CCSD(T)//ωB97X-D3(BJ) predicts that dissociative electron ionisation of an isolated AlCl2(SH) molecule giving neutral AlCl(SH), Cl⁺ and 2 outgoing electrons (remark: not checked against measurements) has a thermochemical threshold at 0 K of 17.88 eV.
PBE0-D3(BJ)//ωB97X-D3(BJ) gives dissociative electron ionisation of an isolated C$_2$Cl$_4$ molecule into CCl$_2$CCl⁺, atomic chlorine and 2 outgoing electrons (parent molecule: tetrachloroethylene) a thermochemical threshold at 0 K of 12.55 eV.